Computed values

Crystal & Method & Remark & Gibbs adsorption energy within the harmonic approximation at 200 °C and 10 Pa [eV] & Gibbs adsorption energy within the harmonic approximation at 300 °C and 10 Pa [eV] & Gibbs adsorption energy within the harmonic approximation at 400 °C and 10 Pa [eV] \\
\hline
HCOOH_ads on molybdenum (110) & optB88-vdW//rev-vdW-DF2 & the same calculation in rev-vdW-DF2 missed its lab check on binding energies & -0.40 & -0.13 & 0.14 \\
SiBr$_3$Cl adspecies on the Si termination of tetragonal MoSi$_2$(112) & r²SCAN+rVV10//rev-vdW-DF2 & the same calculation in rev-vdW-DF2 missed its lab check on binding energies & 0.76 & 1.02 & 1.27 \\
N2 adsorbed on Ru(0001) & optB88-vdW//rev-vdW-DF2 & the same calculation in rev-vdW-DF2 missed its lab check on binding energies & 0.37 & 0.59 & 0.81 \\